Simulation summary

| Compound | Space group | Case | Theory | Result |
|---|---|---|---|---|
| Mo4W3HfN8 | No. 6 | - | r2SCAN | cell parameter a 5.033 Å; unit cell dimension b 2.874 Å; cell length c 11.39 Å; lattice angle β of the conventional cell 90.07 deg |
| Pd9HfMg2 | No. 123 | point defect In_Mg, sublattice concentration 1/4 | r2SCAN | mean density of states in a window of roughly ±0.4 eV centred on EF 0.701 states/eV per atom |